Crystal & Space group & Case & Method & Remark & Result \\
\hline
Hf3TiS8 & R-3m & La substituting for Hf, 1 in 12 & r2SCAN+D3(BJ) & - & lattice constant a 7.238 Å; lattice constant c 17.77 Å; mean distance from the doped site to its 6 nearest neighbours 2.789 Å; change in volume per atom 1.440 % \\
WSi$_{2}$C$_{3}$ & P3m1 & tin substituting for carbon (next to 1 Si and 3 W), 16.7% Sn doping & TM & - & density of states within about 0.4 eV of the Fermi level 0.347 states/eV per atom \\
ZrTi$_{3}$V$_{2}$C$_{6}$ & C2/m & - & PBEsol & without LO-TO splitting & highest zone-center phonon 750 cm⁻¹ \\
SnGe$_{2}$Si$_{4}$ & C2 & phosphorus substituting for silicon (site 2 of 8), on 1 of 16 sublattice sites & MS-B86bl & - & computed gap between filled and empty levels 0.000 eV \\
Nb$_{5}$CrMn$_{4}$(110) & P4/mmm & 8.6-Å-thick slab & HSE12 & doubtful: it includes the strain energy of another functional's geometry & surface energy 0.80 J/m² \\
Hf$_{4}$SiC$_{2}$ & P2$_{1}$/m & neutral hafnium monovacancy (16-fold site), periodic cell with 28 atoms & r2SCAN+SOC & - & density of states within about 0.4 eV of the Fermi level 0.418 states/eV per atom \\
MgHf$_{2}$Ni$_{4}$Al & P-3m1 & - & SevenNet-l3i5 (machine-learned potential) & without LO-TO splitting & highest zone-center phonon 346 cm⁻¹ \\
SrTa2O6 & Pnma & As substituting for O (site 2 of 4), 1 in 24 & r2SCAN & - & net spin moment of the cell 1 μB; largest spin moment on one atom 0.401 μB \\
TaMo & - & slab model of the (001) surface, approximately 11 Å thick, {110} in cubic notation, with titanium replacing the outermost tantalum & PBEsol & - & density of states within about 0.2 eV of the Fermi level 1.103 states/eV per atom \\
GaAlP2 & C2 & Pb substituting for Ga (site 3 of 3), 1 in 9 & HSE06 & doubtful: it includes the strain energy of another functional's geometry & substitution energy 2.61 eV \\
V$_{3}$AsN & Cmcm & - & vdW-DF3-opt1 & doubtful: it includes the strain energy of another functional's geometry & formation energy -0.87 eV per atom \\
ScGe$_{3}$ & Cmcm & neutral germanium monovacancy (site 3 of 3), Sc-rich environment, 32 atoms per supercell & HSE06 & doubtful: it includes the strain energy of another functional's geometry & formation energy 0.79 eV \\
CsRbMgI4 & I4mm & - & HSE06 & - & shear modulus (Hill average) 5.27 GPa; Young's modulus (Hill average) 13.80 GPa; energy of mixing from Cs2MgI4 and Rb2MgI4 in the I4/mmm structure 1.182 meV/atom; longitudinal speed of sound in a polycrystal 2.215 km/s \\
CoAsTe(001) & P2$_{1}$3 & 11.8-Å-thick slab & HSE06 & - & computed band gap 0.85 eV \\
Rb$_{3}$TaSe$_{2}$Po$_{2}$(110) & Fmm2 & 8.5-Å-thick slab & r2SCAN & - & ionization energy 4.94 eV \\
CaSn$_{2}$Bi$_{2}$ & Cmcm & - & PBEsol & - & bulk modulus 44 GPa \\